Calculated properties

We ran PBE+D3(BJ) on a 2D sheet of VFeS<sub>2</sub>Te<sub>2</sub> (Cm) (2-layer slab) and found that its magnetic moment is 0.2 μ_B/atom.
We ran DFT-LDA on a sheet of Hf2ZrNb2S10 (Cm) (2 layers) and found that its work function φ is 6.0 eV.
We ran DFT-LDA on sulfur at the nitrogen position (SN) (next to 1 Ge and 2 Si) in GeSiN<sub>2</sub>O (Cm) (doped with 12.5% sulfur) and found that its theoretical widest band gap in the vicinity of the Fermi level is 2.845 eV and its theoretical electronic gap between occupied and empty levels is 0.000 eV.
When the (0001) surface of Si3As3N (P63/m) (7.7 Å film) is calculated with r2SCAN meta-GGA, the electron affinity (EA) is 4.2 eV.
When a 2D sheet of SnSSe (P3m1) (4-layer slab) is calculated with LDA (VWN), the m<sub>e</sub>* is 0.35 m₀.
When ordered Ga<sub>0.5</sub>Al<sub>0.5</sub>Sb (Pmc2<sub>1</sub>) is calculated with SevenNet-0 (machine-learned potential), the volume is 30 A^3/atom.
When IrTiO<sub>3</sub> (R3c) is calculated with LAK, the mean density of states in a window of roughly ±0.4 eV centred on E<sub>F</sub> is 0.456 states/eV per atom, the spin polarisation near the Fermi level is 92.87 % and the maximum local spin moment is 0.630 Bohr magnetons.
When the ordered PtGe<sub>0.5</sub>Si<sub>0.5</sub> (100) surface (Pmn2<sub>1</sub>) (3.6 Å thick) is calculated with revPBE, the mean density of states in a window of roughly ±0.2 eV centred on E<sub>F</sub> is 0.485 states/eV per atom.